{"compound": "α-cristobalite SiO2(101) with 4.9 single silanols per nm²", "system": "C atom (in C6H17HfN2Se; bonded to 3 H and C; one of 2 alike) of the adsorbed product of the step O-Hf(NEtMe)3* + H2Se → O-Hf(NEtMe)2(SeH)* + HNEtMe (earlier: Hf(NEtMe)4 binds at O-H and loses NEtMe as HNEtMe), coverage 0.61 per nm²", "method": "r2SCAN on r2SCAN+rVV10 geometries", "remark": "the product may have lower forms", "ground-state QTAIM charge of C [e]": -0.01, "atoms-in-molecules (AIM) charge on C with the core vacancy present and its charge counted [e]": -1.06, "screening electrons gained by the adsorbate with the core hole (Bader count, which overstates charge transfer)": 0.05, "range (max − min) of C 1s shifts over like atoms in the initial-state approximation [eV]": 0.14}
{"compound": "(2×2)-O/Ru(0001) (0.25 ML, hcp hollow)", "system": "C atom (in CO; bonded to O, and to Ru of the surface) of reacted Cr(CO)6 (split into C5CrO5 (on Ru) and CO (on Ru)), adsorbed at an areal density of 0.99/nm²", "method": "r2SCAN on r2SCAN+rVV10 geometries", "remark": "other products may be lower", "ground-state QTAIM charge of C [e]": 0.92, "atoms-in-molecules (AIM) charge on C with the core vacancy present and its charge counted [e]": 0.26, "screening electrons gained by the adsorbate with the core hole (Bader count, which overstates charge transfer)": 1.10}